formula  method  calculated bandgap energy [eV]  measured
wurtzite MgTe  HSE06  3.24  band gap = 3.49 eV (β, wurtzite, direct)